DFT results

With PBE, we obtain for a 2D sheet of PbSn3O4 (remark: doubtful) an ionization potential of 4.66 eV.

With PBEsol, we obtain for ZrTiGe2Si2 (space group C2) a density of states within about 0.2 eV of the Fermi level of 0.355 states/eV per atom.

With PBE, we obtain for TiVO4 (space group P21/c) a volume of 10.3 Å³ per atom.

With PBEsol, we obtain for Fe2Se3O9 (space group P63/m) (-1.5% uniaxial strain along [0001]) (remark: not the ground state; doubtful) a hole mass (harmonic mean over directions) of 3.576 m_e.